We ran vdW-DF3-opt1 on a Bi_Se center in Sc4SeTe5 (C2/m) (1/4 substitution) and found that its mean density of states in a window of roughly ±0.4 eV centred on EF is 0.258 states/eV per atom.

When AsSSe6Sn3Ti (Pm) (middle pair) is calculated with HSE06+D3(BJ), the mean density of states in a window of roughly ±0.4 eV centred on EF is 0.181 states/eV per atom.

When an Al_Ir⁰ center in Al5Cu3Ir2 (C2/m) (30 atoms per supercell) is calculated with r2SCAN, the mean density of states in a window of roughly ±0.4 eV centred on EF is 0.258 states/eV per atom.

When Ga3Mg3Pd2Rh (P-62m) is calculated with revTPSS, the mean density of states in a window of roughly ±0.4 eV centred on EF is 0.382 states/eV per atom.

We ran r²SCAN+SOC on an In_Sb center in PtSb2Zr6 (P31m) (1/12 substitution) and found that its mean density of states in a window of roughly ±0.4 eV centred on EF is 0.704 states/eV per atom.

When FeRhTaZn (F-43m) is calculated with r2SCAN, the mean density of states in a window of roughly ±0.4 eV centred on EF is 0.245 states/eV per atom.

We ran SCAN+rVV10 on a V_Se⁰ center in Mo3S7SeTa (P3m1) (48 atoms per supercell) and found that its mean density of states in a window of roughly ±0.4 eV centred on EF is 0.223 states/eV per atom.

We ran r²SCAN+SOC on Ag2Al3La (P6/mmm) and found that its mean density of states in a window of roughly ±0.4 eV centred on EF is 0.272 states/eV per atom.

We ran PBEsol on GaSbTa6 (Pm-3) and found that its mean density of states in a window of roughly ±0.4 eV centred on EF is 0.970 states/eV per atom.

We ran HSE12 on a Pt_Ni center in IrNbNiZn (I-4m2) (1/8 substitution) (remark: doubtful: the average over energy may be far from the value at the Fermi level itself, and can even change the other way) and found that its mean density of states in a window of roughly ±0.4 eV centred on EF is 0.165 states/eV per atom.

When L12 CrNi3 (Pm-3m) is calculated with PBEsol, the mean density of states in a window of roughly ±0.4 eV centred on EF is 1.199 states/eV per atom, the spin polarization near EF is 65.96 % and the largest local magnetic moment (spin contribution) is 2.008 μ_B.

When a B_O center in GaLa3O (Pm-3m) (1/8 substitution) is calculated with WC, the mean density of states in a window of roughly ±0.4 eV centred on EF is 0.676 states/eV per atom.

We ran HSE06 on a Hf_Ta center in IrSiTa (Pnma) (dopant: Hf, 12.5%) and found that its mean density of states in a window of roughly ±0.4 eV centred on EF is 0.218 states/eV per atom.

When a Nb_Mo center in MoPd6Zn (P4/mmm) (1/4 substitution) is calculated with r2SCAN, the mean density of states in a window of roughly ±0.4 eV centred on EF is 0.523 states/eV per atom.

When an O_i⁰ center in Al5Cu (P-3m1) (24 atoms per supercell) is calculated with SCAN, the mean density of states in a window of roughly ±0.4 eV centred on EF is 0.325 states/eV per atom.

We ran rMS-RPBEl on Ru2RhAl3 (P4/mmm) and found that its mean density of states in a window of roughly ±0.4 eV centred on EF is 0.567 states/eV per atom.

When a H_N center (site 2 of 3) in N3Nb2Ti (P-6m2) (dopant: H, 16.7%) is calculated with LDA, the mean density of states in a window of roughly ±0.4 eV centred on EF is 0.403 states/eV per atom.

When a Cu_Ca center in CaO4Ti2 (Cmcm) (1/6 substitution) is calculated with GFN1-xTB (tight binding), the mean density of states in a window of roughly ±0.4 eV centred on EF is 0.879 states/eV per atom.

When MgScRhZn (F-43m) is calculated with PBEsol, the mean density of states in a window of roughly ±0.4 eV centred on EF is 0.613 states/eV per atom.

We ran LDA on Cu8In3Sn (Cm) and found that its mean density of states in a window of roughly ±0.4 eV centred on EF is 0.234 states/eV per atom.

We ran LDA on a Ni_Li center in InLi2Mg (Fm-3m) (1/16 substitution) and found that its mean density of states in a window of roughly ±0.4 eV centred on EF is 0.299 states/eV per atom.

When MgScCo4B4 (P4/mmm) is calculated with HSE06, the mean density of states in a window of roughly ±0.4 eV centred on EF is 0.229 states/eV per atom.

When LaO4Pd2 (I41/a) is calculated with r2SCAN, the mean density of states in a window of roughly ±0.4 eV centred on EF is 0.540 states/eV per atom.

We ran r²SCAN+SOC on Sc2Ag3 (I4/mmm) and found that its mean density of states in a window of roughly ±0.4 eV centred on EF is 0.634 states/eV per atom.